- Hf<sub>3</sub>Te<sub>2</sub>Se (R32, #155): optB88-vdW E<sub>f</sub> -0.83 eV per atom
- ZnZr3 (P-6m2): DFT-PBEsol lowest Γ-point phonon frequency excluding acoustic modes (imaginary reported as negative) 54.38 cm^-1
- ordered W<sub>0.5</sub>Mo<sub>0.5</sub>Pd<sub>2</sub> (P4/mmm, #123): DFT-PBEsol average volume per atom 14.7 Å^3/atom
- Na<sub>2</sub>FeBr<sub>4</sub> (Cmmm, #65): HISS magnetic moment 0.57 μB/atom
- SrN<sub>6</sub> (Fddd, #70): DFT-PBEsol E<sub>f</sub> -0.27 eV per atom [experiment: formation enthalpy = 8.8 kJ/mol (298 K)]
- NiZrO3 (R-3), +1% biaxial strain in the (10-10) plane: r²SCAN+rVV10 magnetic moment 0.40 μB/atom
- SrCaCdAsSb (Cmc21), +2% uniaxial strain along [100], other dimensions held: MACE-MPA-0 (machine-learned potential) (remark: without LO-TO splitting) ω<sub>max</sub>(Γ) 195 cm^-1
- SrCa<sub>2</sub>Se<sub>3</sub> (P-3m1, #164): HSE12 calculated minimum direct band gap 4.214 eV
- Zr<sub>4</sub>PtZn (Cmmm, #65): BLYP density of electronic states g(E) within roughly 0.2 eV on either side of the Fermi level 0.703 states/eV per atom
- VIr (P2<sub>1</sub>/m, #11): DFT (LDA) (remark: doubtful) E<sub>f</sub> -0.48 eV per atom
- LaAgMo<sub>2</sub>O<sub>8</sub> (I-4, #82): DFT-PBEsol bulk modulus 81 GPa
- Au<sub>2</sub>AgInSb (P3m1, #156): DFT-PBEsol E<sub>f</sub> -0.02 eV per atom
- Ta<sub>3</sub>Nb<sub>2</sub>Au (P4/mmm, #123): DFT (r2SCAN) average volume per atom 17.9 Å^3/atom
- ordered Rb<sub>0.5</sub>K<sub>0.5</sub>AgSe (P-3m1, #164): hybrid DFT (HSE06) calculated energy gap 1.10 eV
- ZrAuSn<sub>2</sub> (P4/mmm, #123), at the lattice parameters of ZrAuGe<sub>2</sub>: hybrid DFT (HSE06) (remark: doubtful) Fermi velocity averaged over the Fermi surface 7.228 10⁵ m/s
- Cs<sub>4</sub>Cu<sub>3</sub>AgPo<sub>4</sub> (I-42m, #121): DFT-PBEsol Γ-point frequency of the computational cell's topmost phonon branch 114.2 cm^-1
- BaAgN<sub>2</sub> (P4/mmm, #123): PBEsol+D3(BJ) density of electronic states g(E) within roughly 0.2 eV on either side of the Fermi level 1.002 states/eV per atom, Fermi velocity averaged over the Fermi surface 3.268 10⁵ m/s
- inverse spinel Mg<sub>2</sub>SnO<sub>4</sub> (Imma, #74): DFT (r2SCAN) theoretical density 4.763 g/cm^3, average distance from each atom to its closest neighbor 2.017 angstrom, cell length a 6.040 angstrom, b lattice parameter 6.218 angstrom, lattice parameter c 8.589 angstrom, closest interatomic contact involving tin 2.034 angstrom [experiment: Mg2SnO4 (Fd-3m): density = 4.74 g/cm³]
- Cs3RbCl4 (Cmmm): DFT-PBEsol average volume per atom 39.6 Å^3/atom
- EuLaZnIn (Imm2, #44): HSE12s calculated energy gap 0.00 eV
- GaGeIO6 (P312): DFT-PBEsol bulk modulus 108 GPa
- YScIn<sub>2</sub>N<sub>4</sub> (P2/m, #10), under biaxial strain of +2.4% in the (001) plane: DFT (r2SCAN) distance from N to its farthest first-shell neighbor 2.427 angstrom, lattice strain perpendicular to the (001) planes -1.193 %
- Ba<sub>2</sub>Zn (I4/mcm, #140): DFT (r2SCAN) lowest Γ-point phonon frequency excluding acoustic modes (imaginary reported as negative) 38.14 cm^-1, ρ<sub>ph</sub>(300 K) in the ab plane 68.20 μΩ cm, phonon-limited resistivity along the c axis at 300 K 56.65 μΩ cm, electron-phonon coupling parameter 0.576, electron mean free path (EMFP) at 300 K 3.503 nm
- YInSc<sub>2</sub>Te<sub>2</sub> (P4mm, #99): DFT (LDA) average volume per atom 24.8 Å^3/atom
- MoAs (Cmcm, #63): DFT (r2SCAN) density of electronic states g(E) within roughly 0.2 eV on either side of the Fermi level 0.862 states/eV per atom, Fermi velocity averaged over the Fermi surface 4.200 10⁵ m/s, polarization-averaged intraband plasma energy 5.619 eV, directionally averaged resistivity–mean free path product 7.929 10⁻¹⁶ Ω m²
- orthorhombic CuGeO3 (Pmma), +1% biaxial strain in the (001) plane, other dimensions held: r²SCAN+D3(BJ) (remark: not the ground state) largest single-site spin moment (m<sub>max</sub>) 0.713 μB, elastic strain energy 1.627 meV atom⁻¹, average in-plane stress (tensile positive) 2.178 GPa
- AuO<sub>2</sub>F<sub>6</sub> (P-1, #2), under an applied pressure of 4 GPa: PBEsol+SOC calculated energy gap 0.33 eV
- Cu2SnGaP4 (I-4, #82): hybrid DFT (HSE06) calculated energy gap 0.00 eV
- CoAu<sub>2</sub>CuSn<sub>2</sub> (Immm, #71), ε_[100] = -0.75%, uniaxial: PET-OMat-S (machine-learned potential) (remark: not the ground state) lowest Γ-point phonon frequency excluding acoustic modes (imaginary reported as negative) 50.92 cm^-1
- Zn5Se3STe (Cm), +2% biaxial strain in the (001) plane, other dimensions held: DFT (r2SCAN) calculated energy gap 1.41 eV
- MgZn3S3Se (Amm2), -2% biaxial strain in the (001) plane: PBEsol0 calculated minimum direct band gap 3.673 eV
- ordered BeTe<sub>0.75</sub>Se<sub>0.25</sub> (Amm2, #38), under biaxial strain of +1% in the (010) plane: hybrid DFT (HSE06) cell length a 3.951 angstrom, b lattice parameter 9.509 angstrom, lattice parameter c 9.478 angstrom, theoretical density 4.643 g/cm^3, average distance from each atom to its closest neighbor 2.350 angstrom, shortest Be nearest-neighbour distance 2.290 angstrom